DFT results

formula; space group; theory; result
MgIn2N2; R-3m; r²SCAN; "electron mass m* in the basal (ab) plane 0.14 mₑ; electron effective mass along the c axis 0.061 mₑ"
PdGaCrO6; P42nm; r²SCAN; "electron mass m* in the basal (ab) plane 0.62 mₑ; electron effective mass along the c axis 9.0 mₑ"
sulfur tetrabromide (SBr4); Ama2; r²SCAN+rVV10; "me*[010] 0.81 mₑ; electron mass parallel to the a-axis 1.5 mₑ; electron effective mass along the c axis 3.3 mₑ"
Sr2InNbO6; C2/m; r²SCAN; "effective mass of electrons at an angle of 20° to the normal of the ab plane 0.77 mₑ; me*[010] 0.97 mₑ; [10−1]-direction electron mass 1.0 mₑ"
Na4BeH6; Cc; r²SCAN; "me* at 12° from a 1.4 mₑ; me*[010] 3.2 mₑ; effective mass of electrons at an angle of 12° to the normal of the ab plane 3.6 mₑ"
Na2MgBr4; Cmmm; r²SCAN+rVV10; "electron effective mass along the c axis 0.32 mₑ; me*[010] 0.35 mₑ; electron mass parallel to the a-axis 0.37 mₑ"
BiCrTaO6; Cmm2; r²SCAN+U; "me*[010] 0.79 mₑ; electron mass parallel to the a-axis 0.82 mₑ; electron effective mass along the c axis 1.3 mₑ"
TaSbO4; Pna21; r²SCAN; "electron mass parallel to the a-axis 0.89 mₑ; me*[010] 1.5 mₑ; electron effective mass along the c axis 3.4 mₑ"